Calculated properties

harmonic transition-state theory on rev-vdW-DF2 gives the reaction Al(Me-amd)(CH3)2* → Al(CH3)2* + Me-amd* on Ru(0001) (Me-amd: N,N'-dimethylacetamidinate) (remark: this method missed its lab check on barriers) a log10 of the reverse rate constant in s⁻¹ at 300 °C, per site at unit coverages of 9.0 and a log10 of the reactive uptake coefficient per gas-surface collision at T = 300 °C of 0.0.